Calculated properties

Q: What does r2SCAN+D3(BJ) give for C12H16HgN2S8 (C2/m) (remark: doubtful)?
A: The directionally averaged hole effective mass (harmonic mean) is 2.470 m_0.

Task: estimate the GGA-PBEsol result for Mg4Au3In (P4/mmm).
Answer: V/N 18 Å³ per atom

Q: What does GGA-PBEsol give for ordered Sn0.5Ge0.3Si0.2 (Imm2)?
A: The theoretical band-gap energy is 0.0 eV.

Task: estimate the r²SCAN result for ordered Si0.5Sn0.5 (Cm) ((001) plane strained biaxially by -0.5%).
Answer: length of lattice vector a 11.64 angstrom, lattice parameter b 4.215 angstrom, c-axis lattice parameter 14.29 angstrom, ρ_calc 4.174 g/cc, avg. NN distance r_NN 2.497 angstrom and minimum first-shell distance around Sn 2.518 angstrom